{"compound": "Ta2Al", "space_group": "I4/mmm", "method": "HSEsol", "density of states within about 0.2 eV of the Fermi level [states/eV per atom]": 0.674, "mean Fermi velocity [10⁵ m/s]": 4.329}
{"compound": "Al2BAs3", "space_group": "P3m1", "system": "-0.5% uniaxial strain along [0001]", "method": "PBEsol", "energy relative to the unstrained cell [meV/atom]": 0.279, "uniaxial stress, positive in tension [GPa]": -0.864}
{"compound": "RbS4TlY2", "space_group": "P-6m2", "method": "PBEsol+SOC", "remark": "doubtful", "mean electron effective mass [m_e]": 1.39}
{"compound": "LaNi2Ti", "space_group": "Amm2", "method": "PBEsol", "longitudinal speed of sound in a polycrystal [km/s]": 3.777, "transverse speed of sound in a polycrystal [km/s]": 1.644, "elastic Debye temperature [K]": 213.0}
{"compound": "Cu2InGaO4", "space_group": "P2/m", "method": "LDA", "lowest optical phonon at the zone centre (negative if imaginary) [cm⁻¹]": 38.72}
{"compound": "InMg2Pd", "space_group": "P4/mmm", "method": "PBEsol", "Drude plasma energy (along c) [eV]": 7.659, "resistivity times mean free path, ρλ (mean over directions) [10⁻¹⁶ Ω m²]": 10.15, "resistivity times mean free path, ρλ (in the basal plane) [10⁻¹⁶ Ω m²]": 10.53, "resistivity times mean free path, ρλ (along c) [10⁻¹⁶ Ω m²]": 9.481, "Poisson's ratio (Hill average)": 0.353, "longitudinal speed of sound in a polycrystal [km/s]": 4.178}
{"compound": "Al2GeRb2Si", "space_group": "Amm2", "method": "HSE06", "volume [Å³/atom]": 30.8}
{"compound": "BiMn4Ni4Sb3", "space_group": "P-43m", "method": "r²SCAN", "largest spin moment on one atom [μB]": 4.039, "Poisson's ratio (Hill average)": 0.287, "longitudinal speed of sound in a polycrystal [km/s]": 4.613, "transverse speed of sound in a polycrystal [km/s]": 2.522, "elastic Debye temperature [K]": 323.1}
{"compound": "BiSSbSeTe", "space_group": "Cm", "system": "+2% biaxial strain in the (100) plane", "method": "PET-OMat-S+D3(BJ) (machine-learned potential)", "volume [Å³/atom]": 28.8}
{"compound": "Ba2GeO6Sn", "space_group": "P21", "method": "r²SCAN", "volume [Å³/atom]": 17.8}
{"compound": "As2Ga7P5", "space_group": "R3m", "method": "r2SCAN+D3(BJ)-ATM+SOC", "formation energy [eV/atom]": -0.49}
{"compound": "Ir3Na3SSe5", "space_group": "Cm", "method": "PBEsol", "remark": "doubtful", "mean electronic relative permittivity": 12.11, "long-wavelength refractive index (mean over directions)": 3.480}